Simulation summary

Y3Pt8Al19 in P6_3/mmc, no. 194 | DFT-r2SCAN | formation energy: -1.00 eV/atom
Ba2NiScSbO3 in P4/nmm, no. 129 | r2SCAN+rVV10 | net magnetic moment: 0.00 μB/atom
Ni5Ta3O12 in R3c, no. 161 | DFT-r2SCAN (remark: the magnetic order is undecided) | net magnetic moment: 0.45 μB/atom
CaAs in P-62m, no. 189 | DFT-r2SCAN | density: 3.62 g/cm³ | energy above competing phases: -43 meV/atom | cohesive energy: 3.76 eV/atom